{"compound": "Sr2GeSe4", "space_group": "Ama2", "system": "Bi substituting for Se (3-fold site), 1 in 16", "method": "r2SCAN", "substitution energy [eV]": 2.49}
{"compound": "W", "system": "substitutional Pd (PdW), substitution level 1/32", "method": "HSE06", "remark": "doubtful", "substitution energy [eV]": 1.51}
{"compound": "Ag4SnBi", "space_group": "F-43m", "system": "Si substituting for Bi, 1 in 4", "method": "HSE06", "remark": "doubtful", "substitution energy [eV]": 1.10}
{"compound": "ZrS", "space_group": "I41md", "system": "Sn substituting for Zr, 1 in 18", "method": "MS1", "remark": "doubtful: it includes the strain energy of another functional's geometry", "substitution energy [eV]": 3.96}
{"compound": "InAl5As6", "space_group": "C2", "system": "Ga substituting for In, 1 in 4", "method": "PBEsol+D3", "remark": "doubtful: it includes the strain energy of another functional's geometry", "substitution energy [eV]": -0.23}
{"compound": "geikielite (MgTiO3)", "space_group": "R-3", "system": "Te substituting for Ti, 1 in 8", "method": "PBEsol", "substitution energy [eV]": 7.51}
{"compound": "beta-Cr2N", "space_group": "P-31m", "system": "substitutional W impurity at the Cr site (WCr), substitution level 1/18", "method": "HSE06", "remark": "doubtful: it includes the strain energy of another functional's geometry", "substitution energy [eV]": -0.53}
{"compound": "Ta5WC6", "space_group": "C2/m", "system": "substitutional N impurity at the C site (NC) (next to 4 Ta and 2 W), substitution level 1/18", "method": "r2SCAN", "remark": "doubtful", "substitution energy [eV]": -0.89}
{"compound": "Zr2Si", "space_group": "I4/mcm", "system": "substitutional Pb impurity at the Si site (PbSi), substitution level 1/8", "method": "MACE-MPA-0 (machine-learned potential)", "substitution energy [eV]": 2.55}
{"compound": "L12 Fe3Pt", "system": "substitutional Ge impurity at the Fe site (GeFe), substitution level 1/24", "method": "r2SCAN", "remark": "doubtful: the cells may differ in a second way, such as a distortion that only some of them made, so their differences needn't come from the stated change", "substitution energy [eV]": -0.42}
{"compound": "Ga8PAs7", "space_group": "Cm", "system": "Zn substituting for Ga (site 2 of 8), 1 in 16", "method": "HSE06", "substitution energy [eV]": 1.03}
{"compound": "delafossite AgInO2", "space_group": "R-3m", "system": "substitutional Y impurity at the Ag site (YAg), substitution level 1/16", "method": "r2SCAN+D3(BJ)", "remark": "doubtful: it includes the strain energy of another functional's geometry", "substitution energy [eV]": -3.60}
{"compound": "Mg2SiTe4", "space_group": "I-42m", "system": "substitutional As impurity at the Te site (AsTe), substitution level 1/20", "method": "r2SCAN", "substitution energy [eV]": 1.24}
{"compound": "In8N3As5", "space_group": "Pmm2", "system": "substitutional Si impurity at the As site (SiAs) (site 1 of 3), substitution level 1/10", "method": "vdW-DF2", "remark": "doubtful: it includes the strain energy of another functional's geometry", "substitution energy [eV]": 1.22}
{"compound": "AgZn3InS5", "space_group": "P1", "system": "substitutional Cd impurity at the Zn site (CdZn) (site 1 of 6), substitution level 1/12", "method": "LDA", "remark": "doubtful: it includes the strain energy of another functional's geometry", "substitution energy [eV]": 0.38}
{"compound": "Bi2Sb2Se3Te3", "system": "substitutional As impurity at the Se site (AsSe) (3-fold site) in a sheet, substitution level 1/6", "method": "PBEsol+D3", "remark": "doubtful: it includes the strain energy of another functional's geometry", "substitution energy [eV]": 1.37}